tetragonal NbCoAl in I4mm, No. 107, Nb-site vanadium, substitution level 1/9 by HSE06 (remark: doubtful: it includes the strain energy of another functional's geometry) → energy of substitution 0.18 eV
rhombohedral ScIn3GaN5 in R3m, No. 160 by r2SCAN+rVV10 → calculated min. direct gap 0.764 eV
tetragonal NpRh2Ge2 in I4/mmm, No. 139, (100) surface, 4.0 Å thick film by r²SCAN → surface energy per unit area 1.52 J/m^2
monoclinic ordered Sn0.25Ge0.75 in C2, No. 5, (100) surface, film thickness: 10.4 Å, termination: H by r²SCAN → electron affinity 3.67 eV
rhombohedral Hf3AuN in R-3m, No. 166, N-site P (P_N), substitution level 1/7 by PBEsol → near-Fermi-level density of states (DOS, window half-width ≈ 0.4 eV) 0.554 states/eV per atom
tetragonal Pd5Ag2Te in I4mm, No. 107, Te-site I (I_Te), substitution level 1/4 by PBEsol → energy of substitution 1.33 eV
trigonal Zn8S5SeTe2 in P3m1, No. 156, neutral Se-on-S antisite (Se_S) (site 2 of 5), 48-atom cell, μi = μi(pure element) by HSE06 (remark: doubtful: it includes the strain energy of another functional's geometry) → formation enthalpy 0.21 eV
orthorhombic Mg6Sn5Bi in Immm, No. 71 by r2SCAN+D3(BJ) → near-Fermi-level density of states (DOS, window half-width ≈ 0.4 eV) 0.405 states/eV per atom
rhombohedral CoCu2Al in R3m, No. 160, (11-20) surface, 6.5 Å thick film by PET-OMat-S (machine-learned potential) → surface energy per unit area 1.55 J/m^2
monoclinic In6GaTe4Se3 in Cm, No. 8, neutral In vacancy defect (Vac_In) (site 3 of 6), 42-atom cell, μi = μi(pure element) by r²SCAN → formation enthalpy 0.08 eV
orthorhombic BaSnS3 in Pnma, No. 62, (001) surface, 14.5 Å thick film by r2SCAN+D3(BJ) → electron affinity 3.64 eV
orthorhombic La2WN4 in Fddd, No. 70, (010) surface, 8.0 Å thick film by r2SCAN+SOC (remark: doubtful: it includes the strain energy of another functional's geometry) → surface energy per unit area 1.45 J/m^2